| compound | space group | theory | remark | energy of mixing from Zr3Ti5N4 and Hf3Ti5N4 in the Amm2 structure [meV/atom] |
|---|---|---|---|---|
| Hf2ZrTi5N4 | Amm2 | PBE | doubtful: it includes the strain energy of another functional's geometry | -0.464 |